Computed values

formula	symmetry	theory	modulus of rigidity [GPa]	Young's modulus E [GPa]
Pt3Sn2Sb4	Pm	DFT-r2SCAN	48	125
Co₄GaY₄	#12	r²SCAN+rVV10	30	80